When neutral V_Mg (site 1 of 2) in Mg2HgZn2S5 (space group Cm) (supercell size: 30 atoms) is calculated with DD-r2SCANH (remark: doubtful: the moment doesn't fit the electron count, so bands are partly filled on this k-mesh), the calculated largest energy gap near the Fermi level is 2.183 eV, the calculated occupied-unoccupied gap is 0.000 eV, the net spin magnetisation per cell is 1 Bohr magnetons and the maximum local spin moment is 0.421 Bohr magnetons.

When Ta3W (space group P4/mmm) is calculated with PBEsol, the N(E) within ~0.4 eV of EF is 1.064 states/eV per atom, the Hill-averaged shear modulus GH is 73.36 GPa, the VRH Young's modulus is 199.1 GPa, the νH is 0.357, the isotropic aggregate VP is 4.319 km s⁻¹ and the transverse acoustic velocity vT in polycrystalline form is 2.038 km s⁻¹.

We ran LDA on a (001)-oriented Zr4CuSe4S4 surface (space group F-43m) (film 10.4 angstroms in thickness) and found that its WF is 4.93 eV.

When Zn2SeTe (space group I-42d) is calculated with SG4, the C33 is 78.31 GPa, the C44 is 34.46 GPa, the νH is 0.309, the isotropic aggregate VP is 4.025 km s⁻¹, the transverse acoustic velocity vT in polycrystalline form is 2.118 km s⁻¹ and the Debye temperature ΘD from the average sound velocity is 241.1 K.

We ran AM05 on PdPtNiTe6 (space group P312) and found that its atomic volume is 23.8 Å^3/atom.

When the (110) surface of half-Heusler HfPtPb (space group F-43m) (9.1 Å film) is calculated with r2SCAN+SOC, the calculated band gap is 0.00 eV.

When neutral H_i in InSb2O4Br (space group P4/mmm) (32 atoms per supercell, pure elements as reference) is calculated with SevenNet-0 (machine-learned potential), the formation energy E_f is 0.37 eV.

We ran r2SCAN on a (10-10)-oriented Y3Rh2PdIn3 surface (space group P-62m) (film 6.5 angstroms in thickness) and found that its N(E) within ~0.2 eV of EF is 0.661 states/eV per atom.

We ran HSEsol on neutral V_Bi in Ti4C3Bi (space group R-3m) (supercell size: 32 atoms) (remark: doubtful: the average over energy may be far from the value at the Fermi level itself, and can even change the other way) and found that its N(E) within ~0.4 eV of EF is 0.416 states/eV per atom.

We ran r2SCAN on neutral V_Al (next to 7 Al, 3 Rh and 1 Ti) in TiRh2Al8 (space group Immm) (supercell size: 33 atoms) and found that its N(E) within ~0.4 eV of EF is 0.398 states/eV per atom.

We ran OFR2 on Ru_Si in tetragonal SiS2 (1/8 substitution) and found that its threshold energy for strong absorption (10 per micrometer) is 2.111 eV, its optical reflectance for 589 nm light is 25.70 %, its RI at 589 nm is 2.976, its extinction coefficient k at 589 nm is 0.461, its RI at 193 nm is 2.239 and its extinction coefficient k at 193 nm is 1.863.

When Pb_Ag in Sc2IrAg (space group P4/mmm) (1/8 substitution) is calculated with PBEsol, the substitution energy is 0.39 eV.

When Rb2NbCl6 (space group Fm-3m) is calculated with PBEsol, the calculated band gap is 0.00 eV.

When Cu_Pd in Rb2PdCl4F2 (space group C2/m) (1/4 substitution) is calculated with r2SCAN+rVV10, the net spin magnetisation per cell is 1 Bohr magnetons and the maximum local spin moment is 0.618 Bohr magnetons.

We ran HSE06 on Sb_Te (site 2 of 5) in WMo3Se3Te5 (space group P1) (1/10 substitution) (remark: doubtful: it includes the strain energy of another functional's geometry) and found that its substitution energy is 1.32 eV.

When neutral V_Pd in Sc4Pd2AuAg (space group R-3m) (32 atoms per supercell, pure elements as reference) is calculated with SevenNet-0 (machine-learned potential), the formation energy E_f is 1.96 eV.

When a neutral Ge vacancy (site 6 of 8) in SnGe8Si3 (space group Pmm2) (24-atom cell, from the pure elements) is calculated with PET-MAD-S 1.6 (machine-learned potential), the formation energy E_f is 1.91 eV.

We ran PBEsol on Zr_Sc (next to 1 Co and 7 Ir) in Sc3Ir2Co (space group P-3m1) (5.56% Zr substitution) (remark: doubtful) and found that its net spin magnetisation per cell is 2.394 Bohr magnetons.

When a vanadium-for-Se substitution (site 2 of 2) in 3R-GaSe (1/14 substitution) is calculated with r2SCAN+rVV10 (remark: doubtful), the substitution energy is 4.09 eV.

We ran BLYP on the (110) surface of MnFe2Ni3 (space group Amm2) (4.9 Å film) and found that its WF is 3.51 eV.

We ran r2SCAN on Fe5CoNi2 (space group P1) (closely spaced dopants) and found that its N(E) within ~0.4 eV of EF is 0.678 states/eV per atom, its spin polarization ratio near the Fermi energy is -59.82 %, its net spin magnetisation per cell is 34.67 Bohr magnetons, its maximum local spin moment is 2.928 Bohr magnetons and its pairwise interaction energy ΔE_int (positive = repulsive) is 0.133 eV.

We ran OFR2 on Au5Sn4 (space group I4/m) and found that its N(E) within ~0.2 eV of EF is 0.420 states/eV per atom.

We ran PBEsol+SOC on a (001)-oriented FeAs4 surface (space group C2/m) (film 4.6 angstroms in thickness) and found that its surface energy σ is 1.03 J m-2.

We ran r2SCAN+SOC on Ta3TiMo2Pt2 (space group I4mm) (remark: doubtful: it includes the strain energy of another functional's geometry) and found that its heat of formation is -0.48 eV/atom.

When P_S (site 3 of 3) in Y3MnAlS7 (space group P63) (1/14 substitution) is calculated with N12 (remark: not the ground state; doubtful: the moment doesn't fit the electron count, so bands are partly filled on this k-mesh), the calculated occupied-unoccupied gap is 0.000 eV.

When Pt_Ni (site 1 of 2) in Ni3Al2 (space group Fdd2) (1/18 substitution) is calculated with BEEF-vdW (remark: doubtful: it includes the strain energy of another functional's geometry), the substitution energy is -0.51 eV.

When Sr3AsSb (space group Pmmn) is calculated with HSE06, the calculated band gap is 1.44 eV.

When Cu substituting for Hg in HgZnSe2 (space group I-42d) (1 in 10) is calculated with HSE06, the calculated largest energy gap near the Fermi level is 0.925 eV and the calculated occupied-unoccupied gap is 0.000 eV.

We ran MS0 on Ga_Hg in MgCd2HgTe4 (space group I-42m) (1/4 substitution) (remark: doubtful: the moment doesn't fit the electron count, so bands are partly filled on this k-mesh) and found that its net spin magnetisation per cell is 0.505 Bohr magnetons and its maximum local spin moment is 0.124 Bohr magnetons.

When Ga_Ge (4-fold site) in MnCo4Ge6 (space group I-42m) (1/18 substitution) is calculated with r2SCAN, the a-axis lattice constant is 6.083 Å, the lattice parameter c is 8.565 Å, the mean distance between the dopant and its 4 nearest neighbours is 2.362 Å and the relative change in volume per atom is -0.031 %.

When Pb_Ag in Pd5Ag2 (space group C2/c) (25% Pb substitution) is calculated with PBEsol, the N(E) within ~0.4 eV of EF is 1.045 states/eV per atom.

When a (100)-oriented Ag2Zn8Ga surface (space group C2/m) (film 13.4 angstroms in thickness) is calculated with N12 (remark: doubtful: it includes the strain energy of another functional's geometry), the surface energy σ is 1.08 J m-2.